Calculated properties

* melt-quenched amorphous InGaZnO4 (quench rate 3 K/ps), Ga atom (bonded to 4 O; 2.40 Å from the defect) at interstitial H (charge +1; as a hydroxyl; nearest metals Ga at 2.4 Å, In at 2.6 Å, Zn at 2.7 Å, Zn at 2.7 Å and Ga at 2.9 Å): LAK on r²SCAN geometries (remark: such values missed their lab check; a learned potential made the glass; the sign means little, as η is near 1) C_Q (e²qQ/h) of ⁷¹Ga -18.1 MHz
* N dangling bond (backed by three Ga) near the interface of Si3N4 on the polar faces of GaN, 0.8 Å into the GaN from interface 2, the N face, (000-1), of GaN against Si3N4, total charge 0, reaction: N-H + H′2 → N-H′ + HH′: HISS + transition-state theory with a kT/h prefactor (remark: one path at one site in one model; more than one step, with one saddle converged; not checked against measurements) order of magnitude, log10(k/s⁻¹), of the forward rate with zero-point vibrational energy correction at 125 °C -12.9, order of magnitude, log10(k/s⁻¹), of the forward rate with zero-point vibrational energy correction at 400 °C -2.1, base-10 logarithm of the reverse rate constant (s⁻¹) including zero-point energy at 125 °C -12.9, base-10 logarithm of the reverse rate constant (s⁻¹) including zero-point energy at 400 °C -2.1
* the gas-phase dissociation MoCp2Me2⁻ → MoCpMe2 + Cp⁻: ωB97M-V//ωB97X-D3(BJ) (remark: not checked against measurements; a ground state's spin is unsure) dissociation energy at 0 K 2.01 eV
* Ir adatom on free-standing N-doped monovacancy graphene, with the 3 atoms around the C vacancy replaced by N, at its adsorption site: r²SCAN+rVV10 (remark: the spin state depends on the k-mesh) Hirshfeld moment on Ir 1.30 Bohr magnetons, spin moment of the whole cell (N↑ − N↓) 2 Bohr magnetons
* isolated Cu adatom on Cu(100) with 0.25 ML of W substituted into the surface layer: DFT-PBEsol (remark: the added element's arrangement is assumed) shortest distance to an Cu atom at the transition state of the lowest-barrier hop 2.32 angstrom, z_TS − z_top(clean) for the lowest-barrier hop 1.87 angstrom, net Bader charge at the saddle point of the lowest-energy hopping path -0.09 e, abs(m_s) of the adatom from Hirshfeld partitioning, saddle point of the lowest-barrier hop 0.00 Bohr magnetons
* gaseous BCl2(NMe2), name: dichloro(dimethylamino)borane: ωB97M-V//ωB97X-D3(BJ) ΔE_relax (cation, neutral geometry → cation geometry) -0.41 eV
* the aqueous cleavage of the Si-C bond of Si(CH2SiH3)2(OH)-CH2SiH3 (a cluster model of SiC or SiCO) by water, 3 further explicit waters, in pure water, direct path with no adduct: B3LYP-D4/C-PCM (remark: this method missed its lab check) ΔG at 25 °C from the lower to the upper of the two points defining the ωB97M-V barrier 194.1 kJ mol⁻¹
* NH2* → NH* + H* over Ir(211) with a NH precoverage of 9.1 per nm², simulation cell of 1.09 nm² in the surface plane: harmonic transition-state theory on rev-vdW-DF2 (remark: this method missed its lab check on clean surfaces' barriers; the layer rearranges into a higher form than its reference, and a lower one may exist) decadic logarithm of the forward rate coefficient in s⁻¹ at 200 °C 2.6, decadic logarithm of the forward rate coefficient in s⁻¹ at 300 °C 4.4, decadic logarithm of the forward rate coefficient in s⁻¹ at 400 °C 5.7, log10 of the reverse rate coefficient in s⁻¹ per surface site at 300 °C, for unit coverages of the reacting species 9.2
* amorphous Si3N4, surface groups: 4.3 NH2/nm² + 4.3 NH/nm², reaction N-H* + Mo(NtBu)2(NMe2)2 → N-Mo(NtBu)(NHtBu)(NMe2)2* (Mo(NtBu)2(NMe2)2 = bis(tert-butylimido)bis(dimethylamido)molybdenum), cell footprint 2.33 nm², gas pressure set to 10 Pa: transition-state theory on rev-vdW-DF2//r²SCAN+rVV10 (remark: this method missed its lab check on sticking probabilities; a lower path may exist; its edge-sharing tetrahedra may be unusually reactive; one patch of a glass that a learned potential made; the product can fall back, so it assumes a further step that takes 1 s; the slab has a lower form; with estimated vibrations) log10 of the net turnover frequency in s⁻¹ at 150 °C, neglecting competing reactions -12.9, log10 of the net turnover frequency in s⁻¹ at 250 °C, neglecting competing reactions -13.9, log10 of the net turnover frequency in s⁻¹ at 350 °C, neglecting competing reactions -14.6, log10 of the net turnover frequency in s⁻¹ at 450 °C, neglecting competing reactions -15.1
* WO2I2_ads → WO2I_ads + I_ads on silicon-terminated tetragonal WSi2(112): optB88-vdW//rev-vdW-DF2 (remark: the same calculation in rev-vdW-DF2 missed its lab check; the saddle is mainly another motion than the bond's breaking) saddle-point energy with respect to the gaseous reactant -2.94 eV
* bare Rh(111) slab, C atom (bonded to 3 C and Ru; C-C 1.45 to 1.51 Å, C-Ru 2.29 Å) of intact adsorbed Ru(EtCp)2, adsorption density 1.01 nm⁻²: r²SCAN ΔSCF on r²SCAN+rVV10 geometries (remark: its lab check passed, but had no case like this; partly dissociated, with a bond stretched by over 18%) carbon 1s electron binding energy below the Fermi level after calibration against a single experimental peak 283.94 eV
* substitutional hydrogen on an oxygen site, H_O, in amorphous indium gallium tin oxide (In:Ga:Sn = 4:1:1), +1 charge state, H–In bond lengths 2.01 Å and 2.15 Å, shortest H···O distance 2.81 Å: DFT (r2SCAN) (remark: a learned potential made the glass; this method's wavenumbers just missed their lab check) highest harmonic wavenumber of H 1046 cm^-1, Bader charge on H -0.51 e
* wurtzite ZnO alloyed with Cd at 25% of the cation sites, (0001) film, -1% biaxial strain, one Zn36Cd12O48 SQS: DFT (r2SCAN) (remark: not checked against measurements) piezoelectrically stiffened longitudinal sound velocity along the c axis 5.99 km/s
* scandium trialuminide in Pm-3m, randomly distributed H interstitials, 5.8 defects per 100 lattice sites, starting position selected by DFT screening, no phonons, orientationally averaged: r²SCAN + Kubo-Greenwood on PBEsol geometries (remark: not checked against measurements; the extrapolation to zero broadening is over 20% unsure; the interstitials may not be on their most stable site; another site could change it twofold or more) residual (zero-temperature) resistivity 10.4 μΩ cm, residual resistivity per unit defect concentration 1.8 μΩ cm per % of sites
* HF-adsorbed rutile TiO2(110) (surface density 7.8 HF nm⁻², no preadsorbed species), removal of one surface atom as TiF4(g), lateral cell area of 1.15 nm²: HSE06//r²SCAN+rVV10 (remark: not checked against measurements; a rebuilt layer, which a real surface needn't reach; an upper bound; sensitive to the slab's thickness) E_removal (easiest site found, any ligands from the surface) 1.16 eV
* W(110) (clean surface), inhibitor layer of 1-hexene (bound by BuCHCH2 → C6H11* + ½ H2), 1.48 nm² supercell, coverage of 0.7 molecules/nm²: r²SCAN+rVV10 van der Waals footprint of the molecules as a fraction of the surface area 0.24, largest pinhole diameter 8.2 angstrom, ⟨z_top⟩ of the adsorbed molecules relative to the surface 5.3 angstrom
* CH3N(C)CHCHN(CH2)CH2* → CH2N(CH2)CHCH* + CH3NC* on Ni-terminated δ-Ni2Si(100) (b < a < c): rev-vdW-DF2 (remark: not checked against measurements) reaction energy for separately adsorbed reactants and products -0.33 eV
* bare Ru(0001) slab, intact adsorbed pyridine, adsorption density 0.99 nm⁻²: r²SCAN on r²SCAN+rVV10 geometries work function with the adsorbate present 4.22 eV
* silicon, vanadium on a lattice site, total magnetization (μB): 1 for q = 0, 2 for q = -1: HISS (remark: the spin is unsure) mass-weighted lattice relaxation ΔQ between the 0 and -1 charge states 0.62 amu^½ Å, ΔR_max between charge states 0 and -1 0.03 angstrom
* a Si dangling bond (backed by two N and one O) near the interface of Si4O5N2 on Si(001), 1.9 Å into the amorphous Si4O5N2 from interface 1, total charge 0, reaction: Si-H + NH3 → Si-NH2 + H2: r²SCAN+rVV10 (remark: one path at one site in one model; a route with other bond changes is lower; an end point may not be fully relaxed; more than one step, with one saddle converged; the path dips below its start; not checked against measurements) ΔE‡ (forward) 2.44 eV
* the aqueous cleavage of the B-O bond of B(OH)2-OB(OH)2 (a cluster model of B2O3) by OH⁻, 3 further explicit waters, etchant at 1 mol/L, an alternative to the lowest path found, associative path: PBE0-D3(BJ)/SMD//B3LYP-D4 (remark: this method missed its lab check) Gibbs free energy of activation ΔG‡ at 25 °C for the greatest climb from the reactants or any previously reached minimum 49.3 kJ mol⁻¹
* SiCHCH2(ads) → CH2CH(ads) + Si(ads) on Al-terminated θ-phase CuAl2(001): rev-vdW-DF2 (remark: the surface itself rearranges) length of the breaking C-Si bond in the transition state 2.37 angstrom, abs(ν_imag) at the TS, rigid slab 204 cm^-1, total net Bader charge of the adsorbed species in the TS geometry -2.30 e, ΔZPE‡ (forward) -0.05 eV
* vanadium disilicide in P6_222, Co-for-Si substitution (Co_Si): RPBE + defect scattering theory (remark: not checked against measurements; only the initial slope, as a whole at.% may add far less; it's magnetic in only some functionals) direction-averaged residual resistivity per atomic percent in the dilute limit 65.3 μΩ cm per at.%
* the aqueous equilibrium [Ga(HO2)(H2O)5]²⁺ + HO2⁻ ⇌ [Ga(HO2)2(H2O)4]⁺ + H2O, ligand, in any protonation state: peroxide: ωB97M-V/SMD//B3LYP-D4 with 12 explicit outer waters (remark: this method missed its lab check; the method's mean absolute error on like measurements is 1.8 log units) log10 of the association constant at 25 °C 6.0, standard Gibbs free energy of reaction at 25 °C -34.3 kJ mol⁻¹